Calculated properties

PBEsol on HSE06 geometries predicts that Fe on Ga's site next to Li on Ga's site in wurtzite GaN (space group P63mc) (charge +1, spin 3, about Cs symmetry, nucleus: Fe with 4 N at 1.84 to 1.95 Å, part of the defect and with the most spin) (remark: may be spin-contaminated; not a gapped ground state in this method) has a net spin on the atom (in its Voronoi cell) of 3.197 electrons.

r2SCAN on HSE06 geometries gives a Zn-on-Al substitution next to a F-on-O substitution in α-alumina (charge -1, spin 1/2, about C1 symmetry, nucleus: F with 2 Al at 1.75 to 2.10 Å and 1 Zn at 2.06 Å, part of the defect, 2.06 Å from the atom with the most spin) (remark: this charge is never the stable one) a net spin on the atom (in its Voronoi cell) of 0.151 electrons.